r2SCAN gives DyAgSe2 [P212121] a distance to the next valence band of 0.25 eV.

r2SCAN gives (H3O)K(HSO4)2 [P21/c] a distance to the next valence band of 0.00 eV.

r2SCAN+rVV10 predicts that C17H13AgClN3S [P-1] has a distance to the next valence band of 0.19 eV.

r2SCAN+rVV10 gives BaHfTe3 [Pnma] a distance to the next valence band of 0.00 eV.

r2SCAN+rVV10 gives Cs3OCl [Pnma] a distance to the next valence band of 0.00 eV.

r2SCAN predicts that NaZrO(PO4) [C2/c] has a distance to the next valence band of 0.25 eV.

r2SCAN predicts that MgCu2P4 [Fddd] has a distance to the next valence band of 0.63 eV.

r2SCAN+rVV10 gives C10H13N2O7Re [P-1] a distance to the next valence band of 0.00 eV.

r2SCAN+rVV10 predicts that Cs3Rb2NaBr6 [C2/m] has a distance to the next valence band of 0.00 eV.

r2SCAN gives KBeAsO4 [I-4] a distance to the next valence band of 0.00 eV.

r2SCAN+rVV10 predicts that Cu2CrS4 [P-42m] has a distance to the next valence band of 0.04 eV.

r2SCAN+rVV10 gives C14H13N3O3 [Cc] a distance to the next valence band of 0.00 eV.